native oxide of Co metal (wurtzite CoO(0001) model, 5.7 bridging OH groups per nm²), reaction Hacac → acac* + H* (by O-H scission; Hacac = acetylacetone (enol)), 1.40 nm² surface unit cell, gas-phase pressure of 10 Pa by transition-state theory on HSE06-D3(BJ)//r²SCAN+rVV10 (remark: r2SCAN+rVV10 missed its lab check on sticking probabilities; a higher saddle may lie on the way; the product can fall back, so it assumes a further step that takes 1 s; the saddle may be that of another motion) -> log₁₀ of the net reaction rate per surface site (s⁻¹) at 150 °C, side reactions ignored 4.4, log₁₀ of the net reaction rate per surface site (s⁻¹) at 250 °C, side reactions ignored 2.6, log₁₀ of the net reaction rate per surface site (s⁻¹) at 350 °C, side reactions ignored 0.0, log₁₀ of the net reaction rate per surface site (s⁻¹) at 450 °C, side reactions ignored -1.9
amorphous SiO2 with 4.1 OH/nm², reaction Ru(PhEt)(Et-chd) → Ru(PhEt)* + Et-chd (Ru(PhEt)(Et-chd) = (1-ethyl-1,4-cyclohexadiene)(ethylbenzene)ruthenium) at a full inhibitor layer of (dimethylamino)trimethylsilane (bound by SiMe3(NMe2) + H* → SiC3H9* + C2H7N; 2.8 per nm²), simulation cell cross-section 1.45 nm² by ωB97M-V//r²SCAN+rVV10 (remark: not checked against measurements; a higher saddle may lie on the way; crowded by its periodic images; from a constrained structure, not a true saddle; one patch of a glass that a learned potential made; the constraint may raise the top; the slab has a lower form; the top is only rough) -> transition-state energy relative to the adsorbed state 3.79 eV
molecule of O2 occupying an interstice of the amorphous In2O3 network, site next to a void, relaxing at q = 0 to triplet O2 with no O–metal bonds by HISS (remark: a learned potential made the glass; not checked against measurements, and a related check on crystals missed; one site in one model; includes a lasting rearrangement of the glass) -> Ec − ε(0/-2) 0.24 eV, Ec − ε(-1/-2) 0.41 eV
aqueous cleavage of the Zr-O bond of Zr(OH)3-OSi(OH)3 (a cluster model of a silicate of Zr) by acid hydrolysis with H3O⁺, with 3 extra water molecules treated explicitly, 1 mol L⁻¹ etchant, via hydrolysis by ωB97M-V/C-PCM//B3LYP-D4 (remark: this method missed its lab check; the change with temperature is unreliable; the metal has fewer neighbors than in many solids, so may react far more easily than its film; the metal may hold too few waters; ωB97M-V's barriers on metals are below measured ones; forms with a further bridge, which can be much lower, were left out) -> log10 of the reaction rate per bond in 1/s from the Eyring equation at 80 °C with 1 M etchant 0.0, log10 of the reaction rate per bond in 1/s from the Eyring equation at 160 °C with 1 M etchant 2.1